alpha-germanium selenide (space group Pnma, #62), Al_Ge defect by DD-RSH-CAM (remark: a charge may not be stable; this method missed its lab check on levels) -> zero phonon line (hole capture at charge -1) 0.68 eV, relaxation energy (hole capture at charge -1) 0.39 eV, mean phonon energy (hole capture at charge -1) 12 meV, lower bound on the Huang Rhys factor (hole capture at charge -1) 31.2, classical barrier to nonradiative capture (hole capture at charge -1) 0.05 eV
ZnO:La (P63mc, [La] = 2.6×10²¹ cm⁻³, 6.25% of Zn sites), periodic array of neutral dopants, at the undoped r2SCAN lattice, no spin-orbit coupling by TASK on r2SCAN geometries (remark: the same calculation in HSE06 missed its lab check) -> rise of the absorption edge (undoped host with as many electrons in rigid bands) 1.948 eV, optical effective mass (undoped host with as many electrons in rigid bands) 0.559 m_e, unscreened plasma energy (undoped host with as many electrons in rigid bands) 2.55 eV
amorphous InGaZnO4 of low density (5.53 g/cm³), O atom (bonded to 1 Ga and 3 Zn at 1.91 to 2.27 Å), defect-free, quenched sample 8 by HSE06 on r2SCAN geometries (remark: such values missed their lab check; a learned potential made the glass; the sign means little, as η is near 1) -> quadrupole coupling C_Q of ¹⁷O 2.91 MHz
amorphous TiO2 with 4.1 OH per nm², HfCl4 adsorbed on a full inhibitor layer of 3-hexyne (bound by hexyne + H* → C6H11*; 2.7 per nm²), 1.46 nm² cell by r2SCAN+rVV10 (remark: not checked against measurements; one patch of a glass that a learned potential made) -> molecular adsorption energy (negative if bound) -1.92 eV